near-interface O vacancy in HfO2/SiO2/strained Si0.5Ge0.5(001) (in-plane lattice constant of Si), 0.7 Å into the amorphous SiO2 from interface 1, the upper (001) face of Si0.5Ge0.5 against SiO2, total charge 0, reaction: Si-Si + H2O → Si-OH + H-Si / r2SCAN+rVV10 + transition-state theory with a kT/h prefactor (remark: one path at one site in one model; not checked against measurements) / lg(kf/s⁻¹), ZPE-corrected, at 125 °C: 4.4 / lg(kf/s⁻¹), ZPE-corrected, at 400 °C: 8.1 / log10 of the ZPE-corrected reverse rate constant in s⁻¹ at 125 °C: -12.8 / log10 of the ZPE-corrected reverse rate constant in s⁻¹ at 400 °C: -2.0
a regular Si-O bond near the interface of SiO2 on 4H-SiC(11-20), 0.2 Å into the 4H-SiC from interface 1, total charge 0, reaction: Si-O + H2 → Si-H + H-O / r2SCAN + transition-state theory with a kT/h prefactor (remark: one path at one site in one model; not checked against measurements) / lg(kf/s⁻¹), ZPE-corrected, at 125 °C: -30.9 / lg(kf/s⁻¹), ZPE-corrected, at 400 °C: -12.7 / log10 of the ZPE-corrected reverse rate constant in s⁻¹ at 125 °C: -5.8 / log10 of the ZPE-corrected reverse rate constant in s⁻¹ at 400 °C: 2.1
near-interfacial oxygen vacancy in the SiO2/Si(110) system, 5.0 Å into the amorphous SiO2 from interface 1, total charge 0, reaction: Si-Si + a free H atom → Si• + H-Si, or a bridge of H / RPBE + transition-state theory with a kT/h prefactor (remark: one path at one site in one model; not checked against measurements) / lg(kf/s⁻¹), ZPE-corrected, at 125 °C: 3.4 / lg(kf/s⁻¹), ZPE-corrected, at 400 °C: 7.5 / log10 of the ZPE-corrected reverse rate constant in s⁻¹ at 125 °C: -11.7 / log10 of the ZPE-corrected reverse rate constant in s⁻¹ at 400 °C: -1.4
near-interface trivalent germanium (two Ge back bonds, one O back bond), Al2O3 on Ge(001), 0.9 Å into the Ge from interface 1, the upper (001) face of Ge against Al2O3, total charge 0, reaction: Ge• + HCl → Ge-Cl + H / r2SCAN + transition-state theory with a kT/h prefactor (remark: one path at one site in one model; the released atom ends up bonded, not free; not checked against measurements) / lg(kf/s⁻¹), ZPE-corrected, at 125 °C: 10.8 / lg(kf/s⁻¹), ZPE-corrected, at 400 °C: 11.9
an O vacancy near the interface of amorphous Hf0.5Zr0.5O2 on amorphous SiO2, 1.3 Å into the amorphous Hf0.5Zr0.5O2 from interface 2, total charge +1, reaction: H in the O vacancy → the vacancy + H on a nearby anion / HSE06 + transition-state theory with a kT/h prefactor (remark: one path at one site in one model; not checked against measurements) / lg(kf/s⁻¹), ZPE-corrected, at 125 °C: -21.0 / lg(kf/s⁻¹), ZPE-corrected, at 400 °C: -6.9 / log10 of the ZPE-corrected reverse rate constant in s⁻¹ at 125 °C: 8.7 / log10 of the ZPE-corrected reverse rate constant in s⁻¹ at 400 °C: 10.6
O vacancy near the SiO2/GaN interface, polar faces of GaN, 3.0 Å into the amorphous SiO2 from interface 1, the Ga face, (0001), of GaN against SiO2, total charge 0, reaction: among the atoms of Si-Si + HF, a step that breaks Ga-F, Si-Si and O-H and forms Ga-H, Si-F and Si-F / r2SCAN + transition-state theory with a kT/h prefactor (remark: one path at one site in one model; a more direct path may be much lower; more than one step, with one saddle converged; not checked against measurements) / lg(kf/s⁻¹), ZPE-corrected, at 125 °C: -2.4 / lg(kf/s⁻¹), ZPE-corrected, at 400 °C: 4.1 / log10 of the ZPE-corrected reverse rate constant in s⁻¹ at 125 °C: -19.0 / log10 of the ZPE-corrected reverse rate constant in s⁻¹ at 400 °C: -5.7
an N dangling bond (backed by two Si) near the interface of Si3N4 on Si(001), 3.0 Å into the amorphous Si3N4 from interface 1, total charge 0, reaction: N-H + H′2 → N-H′ + HH′ / RPBE + transition-state theory with a kT/h prefactor (remark: one path at one site in one model; not checked against measurements) / lg(kf/s⁻¹), ZPE-corrected, at 125 °C: -12.3 / lg(kf/s⁻¹), ZPE-corrected, at 400 °C: -1.8
oxygen vacancy near the a-La2O3/a-HfO2 interface, 1.3 Å into the amorphous HfO2 from interface 1, total charge +1, reaction: H in the O vacancy → the vacancy + H on a nearby anion / r2SCAN + transition-state theory with a kT/h prefactor (remark: one path at one site in one model; not checked against measurements) / lg(kf/s⁻¹), ZPE-corrected, at 125 °C: -18.4 / lg(kf/s⁻¹), ZPE-corrected, at 400 °C: -5.4
O vacancy near the interface of amorphous SiO2 on monolayer MoS2, 3.2 Å into the amorphous SiO2 from interface 1, total charge 0, reaction: Si-Si + H2 → Si-H + H-Si / HISS + transition-state theory with a kT/h prefactor (remark: one path at one site in one model; may include a change elsewhere in the stack; not checked against measurements) / lg(kf/s⁻¹), ZPE-corrected, at 125 °C: -18.7 / lg(kf/s⁻¹), ZPE-corrected, at 400 °C: -5.5 / log10 of the ZPE-corrected reverse rate constant in s⁻¹ at 125 °C: -27.8 / log10 of the ZPE-corrected reverse rate constant in s⁻¹ at 400 °C: -10.9
intact Si–Si bond near the interface between SiO2 and relaxed Si0.5Ge0.5(001), 0.7 Å into the Si0.5Ge0.5 from interface 2, total charge +1, reaction: Si-H-Si → Si-Si + H on a nearby anion / HISS + transition-state theory with a kT/h prefactor (remark: one path at one site in one model; not checked against measurements) / lg(kf/s⁻¹), ZPE-corrected, at 125 °C: -12.4 / lg(kf/s⁻¹), ZPE-corrected, at 400 °C: -1.8
regular Si-Ge bond near the interface of SiO2 on Ge(001), 0.2 Å into the amorphous SiO2 from interface 2, total charge 0, reaction: Si-Ge + H2O → Si-OH + H-Ge / HISS + transition-state theory with a kT/h prefactor (remark: one path at one site in one model; the bonds that change differ from those named; not checked against measurements) / lg(kf/s⁻¹), ZPE-corrected, at 125 °C: 0.0 / lg(kf/s⁻¹), ZPE-corrected, at 400 °C: 5.5 / log10 of the ZPE-corrected reverse rate constant in s⁻¹ at 125 °C: -1.4 / log10 of the ZPE-corrected reverse rate constant in s⁻¹ at 400 °C: 4.7
regular O atom near the interface of Al2O3 on cation-terminated In0.5Ga0.5As(001), 0.5 Å into the amorphous Al2O3 from interface 1, the upper cation-terminated (001) face of In0.5Ga0.5As against Al2O3, total charge +1, reaction: H in a bond of the channel → H on the interface's O / r2SCAN + transition-state theory with a kT/h prefactor (remark: one path at one site in one model; the bonds that change differ from those named; not checked against measurements) / lg(kf/s⁻¹), ZPE-corrected, at 125 °C: 3.3 / lg(kf/s⁻¹), ZPE-corrected, at 400 °C: 7.4
oxygen vacancy near the a-HfO2/a-SiO2 interface, 5.6 Å into the amorphous HfO2 from interface 2, total charge +1, reaction: H in the O vacancy → the vacancy + H on a nearby anion / HSE06 + transition-state theory with a kT/h prefactor (remark: one path at one site in one model; not checked against measurements) / lg(kf/s⁻¹), ZPE-corrected, at 125 °C: -26.6 / lg(kf/s⁻¹), ZPE-corrected, at 400 °C: -10.2
a regular Si-O bond near the interface of HfSiO4 on Si(001), 0.1 Å into the Si from interface 1, the upper (001) face of Si against HfSiO4, total charge 0, reaction: among the atoms of Si-O + H2O, a step that breaks O-H and forms Si-O and O-H / r2SCAN + transition-state theory with a kT/h prefactor (remark: one path at one site in one model; a more direct path may be much lower; not checked against measurements) / lg(kf/s⁻¹), ZPE-corrected, at 125 °C: -8.8 / lg(kf/s⁻¹), ZPE-corrected, at 400 °C: 0.3 / log10 of the ZPE-corrected reverse rate constant in s⁻¹ at 125 °C: 6.8 / log10 of the ZPE-corrected reverse rate constant in s⁻¹ at 400 °C: 9.5
Si₂=N• dangling bond at the interface of nitrided SiO2 with Si0.75Ge0.25(110) pseudomorphically strained to Si, 0.3 Å into the amorphous SiO2 from interface 2, total charge 0, reaction: N-H + H′2 → N-H′ + HH′ / HISS + transition-state theory with a kT/h prefactor (remark: one path at one site in one model; the same calculation in HSE06 missed its lab check) / lg(kf/s⁻¹), ZPE-corrected, at 125 °C: -28.7 / lg(kf/s⁻¹), ZPE-corrected, at 400 °C: -11.5 / log10 of the ZPE-corrected reverse rate constant in s⁻¹ at 125 °C: -28.7 / log10 of the ZPE-corrected reverse rate constant in s⁻¹ at 400 °C: -11.5
O vacancy near the interface of amorphous Al2O3 on monolayer MoS2, 2.1 Å into the amorphous Al2O3 from interface 1, total charge +1, reaction: H in the O vacancy → the vacancy + H on a nearby anion / r2SCAN+rVV10 + transition-state theory with a kT/h prefactor (remark: one path at one site in one model; an end point may not be fully relaxed; may include a change elsewhere in the stack; the path dips below its start; not checked against measurements) / lg(kf/s⁻¹), ZPE-corrected, at 125 °C: -16.4 / lg(kf/s⁻¹), ZPE-corrected, at 400 °C: -4.2